Simulation summary

We ran PBEsol+D3(BJ) on the (100) surface of KNa2P in Pmmn (9.8 Å film) (remark: doubtful: it includes the strain energy of another functional's geometry) and found that its surface energy σ is 0.67 J/m².